With HSE06 on r2SCAN geometries, we obtain for an O atom (bonded to 2 In and 1 Ga; to 2 In and 2 Ga without the defect; 3.07 Å from the defect) at an O vacancy holding one H (charge +1; as H on metal; the missing O was bonded to 1 In, 1 Ga and 2 Zn; nearest metals Zn at 1.7 Å, Zn at 1.8 Å, Ga at 2.1 Å, In at 3.0 Å and Zn at 3.2 Å) in a-InGaZnO$_{4}$ (cooling rate 3 K/ps) (remark: such values missed their lab check; a learned potential made the glass; includes a lasting rearrangement of the glass) a nuclear quadrupole coupling constant C_Q of ¹⁷O of -4.27 MHz. Calculations on the surface reaction C$_{2}$H$_{5}$_ads → C$_{2}$H$_{4}$_ads + H_ads on single-crystal W(110) with rev-vdW-DF2 (remark: not checked against measurements) yield a ΔE of reaction with adsorbates at infinite separation of -0.65 eV. Calculations on an H atom (neighbours Zn at 1.76 Å (which has 4 O), Zn at 1.77 Å (5 O); nearest O at 2.29 and 2.39 Å) with the most spin in its sphere at an O vacancy holding two H (charge +1; as two H on metals; the missing O was bonded to 2 In and 2 Zn; nearest metals Zn at 1.9 Å, In at 2.1 Å, In at 2.3 Å, Zn at 3.0 Å and Zn at 3.4 Å) in a-In-Zn-O (cation ratio In:Zn = 1:2) with LAK on r2SCAN geometries (remark: a learned potential made the glass; this form is never the stable one in HSE06) yield an isotropic hyperfine constant A$_{iso}$ of ¹H of 756 MHz, a principal ¹H hyperfine coupling constant of least magnitude of 754 MHz, a principal ¹H hyperfine coupling constant of intermediate magnitude of 756 MHz and a ¹H hyperfine coupling tensor principal component (largest in magnitude) of 757 MHz. Calculations on gaseous Ru(Me-amd)⁺ (triplet, cation of: (N,N'-dimethylacetamidinato)ruthenium) with ωB97X-D3(BJ) yield a zero-point energy of 3.580 eV. Calculations on Re$_{2}$C (P6$_{3}$/mmc) (r2SCAN structure) with HSE06 + Boltzmann transport with a constant mean free path (remark: the same calculation in r2SCAN missed its lab check; so anisotropic that a polycrystal's value can lie far from the mean) yield an ordinary Hall coefficient R$_{0}$ at 295 K in a weak field parallel to a (negative for electron-like carriers) of 0.733 ×10⁻¹⁰ m³/C, an ordinary Hall coefficient R$_{0}$ in the low-field limit (T = 295 K, H ∥ c, negative for electrons) of -2.29 ×10⁻¹⁰ m³/C and a directionally averaged low-field Hall coefficient R$_{0}$ at T = 295 K of -0.274 ×10⁻¹⁰ m³/C. Calculations on gaseous Al(EtCp)I2 (10 Pa in 100 Pa of N2) with unimolecular rate theory on r2SCAN-D4//PBE0-D3(BJ) (remark: the same calculation in ωB97M-V missed its lab check on main-group rates; faster routes may be missing) yield a lg(k$_{upper}$ / s⁻¹) at 100 °C, one-step unimolecular decomposition, sum over channels of -10.2, a lg(k$_{upper}$ / s⁻¹) at 200 °C, one-step unimolecular decomposition, sum over channels of -5.3, a lg(k$_{upper}$ / s⁻¹) at 300 °C, one-step unimolecular decomposition, sum over channels of -2.0, a lg(k$_{upper}$ / s⁻¹) at 400 °C, one-step unimolecular decomposition, sum over channels of 0.2 and a temperature at which the upper bound on the total single-step unimolecular decomposition rate constant reaches 0.01 s⁻¹ of 300 °C. Calculations on an ordered monolayer of the phosphonic acid C10H6F17O3P (R-PO(OH)2 → RPO3* + H2, R = 1H,1H,2H,2H-perfluorodecyl) on clean copper (111) surface (3.04 molecules per nm², 1 per cell) with BEEF-vdW on rev-vdW-DF2 geometries (remark: this kind of calculation missed its lab check; such changes were mostly too negative) yield a work function difference (coated minus uncoated) of 1.41 eV. With r2SCAN-D4//ωB97X-D3(BJ), we obtain for gas-phase dissociative attachment (e + ZrF$_{3}$(OH) → OH⁻ + ZrF$_{3}$) (remark: not checked against measurements) an E$_{th}$ (thermochemical, 0 K) of 3.80 eV. With DFT-r2SCAN, we obtain for the coherent (10$\bar{1}$2) twin boundary in hafnium metal (Hf) (P6$_{3}$/mmc) (remark: not checked against measurements) a planar fault energy of 455 mJ/m². With RPBE//r2SCAN+rVV10, we obtain for the reaction 1/2 Cl2(g) → Cl(surface) on TiN(100) slab, initially bare, with Cl surface coverage of 2.8 atoms per square nanometre (0.71 nm² cell) (remark: not checked against measurements) an average reaction energy from zero to this coverage of -2.15 eV and an avg. reaction energy, initial coverage 1.4 nm⁻², final coverage as stated of -2.03 eV. With r2SCAN+rVV10, we obtain for tetragonal (P42/nmc) ZrO2 with Al on 6.25% of the cation sites, Ga on 6.25% of the cation sites and compensating vacancies on 3.12% of the O sites (stress-free, one quasi-random Zr28Al2Ga2O62 cell) (remark: this method missed its lab check; the polar phase is strongly distorted; the tetragonal cell is distorted, and is tetragonal only on average) an energy relative to the polar orthorhombic Pca2_1 phase of -25.6 meV per formula unit. With optB88-vdW//rev-vdW-DF2, we obtain for the reaction Ru(chd)(CO)* → Ru(CO)* + chd* on Ru/Si-terminated CsCl-type RuSi(110) (chd: 1,3-cyclohexadiene) (remark: this method puts whole depositions too far uphill) a ΔE of reaction with adsorbates at infinite separation of 0.98 eV. Calculations on an isolated Na⁰–Zn⁰ atom pair (lowest electronic state found, classical scattering by the repulsive part of the potential, by centre-of-mass energy) with scalar-relativistic PBE0 (remark: not checked against measurements) yield a σ$_{MT}$(E = 100 eV) of 2.79 Å², a σ$_{MT}$(E = 300 eV) of 1.64 Å², a σ$_{MT}$(E = 1000 eV) of 0.773 Å² and a σ$_{MT}$(E = 3000 eV) of 0.354 Å². Calculations on TiF$_{4}$ adsorbate on a bare α-Al$_{2}$O$_{3}$(0001) slab (coverage 0.73 per nm², intact) with r2SCAN+rVV10 (remark: partly dissociated, with a bond stretched by over 18%) yield a shortest Ti-O bond length between adsorbate and surface of 2.05 Å, a shortest F-Al bond length between adsorbate and surface of 1.75 Å and a largest-magnitude change in Ti-F bond length on adsorption (signed) of 0.333 Å. With ωB97M-V//ωB97X-D3(BJ), we obtain for the dissociation of an isolated IrO(OH) molecule into Ir(OH) and O⁻ upon capture of a free electron (remark: not checked against measurements; unsure, as CCSD(T) disagrees; includes a large, rough spin-orbit shift) an E$_{th}$ (thermochemical, 0 K) of 4.09 eV. Calculations on H$_{\mathrm{i}}$-O$_{\mathrm{i}}$ in elemental silicon (Si) (charge -1, Cs symmetry, local vibrational mode: the highest of 5, mainly a stretch of Si-H) with DFT-r2SCAN yield a harmonic vibrational wavenumber of 1379 cm-1, an ω$_{harm}$ (64-site cell, 1 k-point) of 1395 cm-1, a harmonic frequency with the defect's H replaced by D of 988 cm-1 and a harmonic vibrational frequency with silicon-30 substituted for silicon-28 at a site 1.63 Å from the defect's hydrogen atom of 1378 cm-1. Calculations on the 8-formula-unit cell of α-PbO$_{2}$-phase TiO$_{2}$ containing 4 In and 4 Sb in place of Ti atoms (lowest arrangement found, stress-free) with HSE06 on r2SCAN+rVV10 geometries (remark: the same calculation in r2SCAN+rVV10 missed its lab check; these methods wrongly put other TiO2 phases below rutile; the α-PbO2-type cell's phonons weren't tested) yield a total energy with respect to the rutile phase of -8.2 meV per formula unit. With rev-vdW-DF2 on r2SCAN+rVV10 geometries, we obtain for the reaction Si-N + HCl → Si-Cl + H-N of one molecule with one Si-N bond in a-SiCN:H with 39 at.% H (modeled as Si$_{36}$N$_{22}$C$_{28}$H$_{54}$) (at one 1.79 Å bond picked for a low product and as typical, with the attacked Si bonded to 4 N, and the leaving N to 3 Si at angles of 112° and 127° to the bond) (remark: the same calculation in r2SCAN+rVV10 missed its lab check on reaction energies; the glass is a bond-switching model) a ΔE$_{r}$ with respect to the isolated gas molecule and the empty glass host (exothermic if < 0) of -1.45 eV. With transition-state theory on optB88-vdW//r2SCAN+rVV10, we obtain for the reaction Hf(NMe2)4 → Hf(NMe2)3* + NMe2* (Hf(NMe2)4 = tetrakis(dimethylamido)hafnium) at a full inhibitor layer of ethanol (bound by EtOH → C2H5O* + ½ H2; 5.7 per nm²), less one molecule per cell, on bare Ru(0001) (1.57 nm² cell, gas at 10 Pa) (remark: not checked against measurements; an unconfirmed saddle; the inhibitors move aside, over an unknown barrier; with estimated vibrations) a log10 k$_{fwd}$ (k$_{fwd}$ in s⁻¹, adsorbed reactant) at 250 °C of -2.1. Calculations on a substrate-free HfO$_{2}$ film 6 cation layers thick, cut parallel to the (110) plane of the tetragonal P42/nmc crystal (indexed on a 3.6 × 3.6 × 5.2 Å cell, with 1 × (O replaced by 2 F) on each face per 26 Å² cell) with HSE06 on r2SCAN+rVV10 geometries (remark: not checked against measurements; it may have no barrier to the lower form; only metastable; the k-mesh can miss a band edge) yield an E$_{vac}$ − E$_{VBM}$ at the surface with the higher E$_{vac}$ of 9.07 eV, an IP (surface with the lower vacuum level) of 8.93 eV, an E$_{EA}$ on the high-vacuum-level side of the film of 3.33 eV, an electron affinity relative to the lower of the film's two vacuum levels of 3.19 eV and a calculated energy gap (counting any surface states) of 5.74 eV. Calculations on an anatase TiO$_{2}$ supercell of 16 formula units with 1 Ti replaced by Zn and 1 O vacancy (lowest arrangement found, stress-free, space group Pm, the ideal anatase cell's axes a ≤ b, single domain at 0 K and fixed strain) with DFT (LDA) (remark: the same calculation in r2SCAN+rVV10 missed its lab check; the cell is polar, so this may be a frozen ferroelectric's response) yield an average static dielectric constant of 39.4, an ε$_{s}$ along a of 45.1, a static permittivity ε$_{b}$ of 49.1 and a static dielectric constant along c of 24.0. With harmonic transition-state theory on RPBE//rev-vdW-DF2, we obtain for the elementary step SiH$_{2}$Br$_{2}$* → SiHBr$_{2}$* + H* over the silicon-terminated (021) facet of C49-phase TiSi$_{2}$ (axis convention a < c < b) (remark: DFT didn't follow the whole path; the reactant is unbound in this method, so this means little) a log₁₀ of the forward rate constant k$_{f}$ (s⁻¹) at 200 °C of 7.7, a log₁₀ of the forward rate constant k$_{f}$ (s⁻¹) at 300 °C of 8.4 and a log₁₀ of the forward rate constant k$_{f}$ (s⁻¹) at 400 °C of 8.9. With HISS, we obtain for oxygen interstitial in a-In$_{2}$O$_{3}$ (at a site where it rests at charge 0 as a peroxide ion, with O bonded to In at 2.20 Å, In at 2.49 Å, In at 2.58 Å, In at 2.65 Å, and O bonded to In at 2.21 Å, In at 2.27 Å, In at 2.31 Å) (remark: a learned potential made the glass; not checked against measurements, and a related check on crystals missed; a single hole may be bound too weakly; one site in one model) an acceptor level (0/-) below E$_{c}$ of -0.05 eV, a double acceptor level (-/2-) below E$_{c}$ of 0.97 eV, an acceptor level (0/-) above E$_{v}$ of 2.91 eV and a double acceptor level (-/2-) above E$_{v}$ of 1.89 eV. With r2SCAN+rVV10, we obtain for the reaction B-N + HF → B-F + H-N of one molecule with one B-N bond in amorphous sp²-BN (at one 1.46 Å bond picked as typical, with the attacked B bonded to 3 N, and the leaving N to 3 B at angles of 121° and 129° to the bond) (remark: barely checked against measurements; the glass is a bond-switching model; probably about 0.2 eV too low, to judge by coupled cluster on molecules) a transition-state energy relative to the gas-phase molecule and pristine glass of 0.62 eV and an activation energy relative to the molecule's lowest-energy state next to the bond of 1.18 eV.